crystal & space group & system & method & remark & ω_max(Γ) [cm-1] \\
\hline
Sb₃Se₂ & #166 & (0001) in-plane biaxial strain of -3.6% & GAM & doubtful: it relaxed to a cell whose proportions differ from the given one's by over 8%; without LO-TO splitting & 205 \\